Simulation summary

## RbNaAgF6 [C2]
r²SCAN results
electron m* at 2° relative to [101]: 17 m₀

## Ba4MnTaO8 [Cmmm]
r2SCAN+U results
m_e*[100]: 0.96 m₀
electron effective mass along [001]: 0.97 m₀
b-axis electron effective mass: 33 m₀

## Rb3YU2Te6 [C2/m]
r2SCAN+rVV10 results
m_e*[100]: 0.37 m₀
b-axis electron effective mass: 0.37 m₀
m_e* (⊥ ab): 0.71 m₀

## Rb3NaCu2F9 [P-3m1]
r²SCAN results
electron effective mass in the ab plane: 18 m₀

## CsTiSe2 [C2/c]
r2SCAN+rVV10 results
electron effective mass along [001]: 0.62 m₀

## C8H5Cl2NO2S4 [P-1]
r2SCAN+rVV10 results
electron m* at 10° relative to [1−1−1]: 4.3 m₀
electron m* at 13° relative to [1−11]: 9.3 m₀

## C13H11N3O3 [Pc]
r2SCAN+rVV10 results
effective electron mass at 24° to the a* axis: 1.2 m₀
electron effective mass along [10−1]: 3.3 m₀
b-axis electron effective mass: 6.8 m₀

## AlAs3O9 [Cc]
r²SCAN results
b-axis electron effective mass: 0.51 m₀
electron effective mass along [10−1]: 0.54 m₀
electron effective mass at 21° from the normal to the ab plane: 0.58 m₀

## tavorite LiFe(PO4)(OH)
r2SCAN+U results
effective electron mass at 25° to the a* axis: 23 m₀

## Zn2FeWO6 [P21/c]
r2SCAN+U results
effective electron mass at 15° to the a* axis: 1.3 m₀
electron effective mass at 15° from the c axis: 1.5 m₀
b-axis electron effective mass: 3.5 m₀

## CsCeTe2 [R-3m]
r2SCAN+rVV10 results
electron effective mass in the ab plane: 13 m₀

## Ti2Sn3O10 [Cmm2]
r²SCAN results
m_e*[100]: 1.6 m₀
b-axis electron effective mass: 1.8 m₀
electron effective mass along [001]: 3.5 m₀

## SrCaGaGeN [P21/m]
r²SCAN results
b-axis electron effective mass: 0.39 m₀
electron effective mass at 29° from the normal to the ab plane: 0.54 m₀
effective mass of electrons at an angle of 29° to the crystallographic a axis: 2.5 m₀

## Ag2CuAlO4 [P2/m]
r²SCAN results
effective electron mass at 5° to the a* axis: 0.59 m₀
b-axis electron effective mass: 1.4 m₀
electron effective mass at 5° from the c axis: 3.5 m₀

## SrSnSe2 [P4/mmm]
r2SCAN+rVV10 results
electron effective mass in the ab plane: 0.076 m₀
electron effective mass along [001]: 0.76 m₀

## CdTcO4 [C2/c]
r²SCAN results
electron effective mass at 6° from the c axis: 2.9 m₀
effective electron mass at 6° to the a* axis: 13 m₀
b-axis electron effective mass: 19 m₀